First-principles data

## Cl_O defect in a-In-Ga-Zn-O with a cation ratio of In:Ga:Zn = 2:1:1, threefold O site in the pristine host, with Ga at 1.84 Å, Zn at 1.86 Å and In at 2.14 Å
r²SCAN results
remark: a learned potential made the glass; not checked against measurements; one site in one model; includes a lasting rearrangement of the glass
(+1/-1) charge transition level below the CBM: -1.02 eV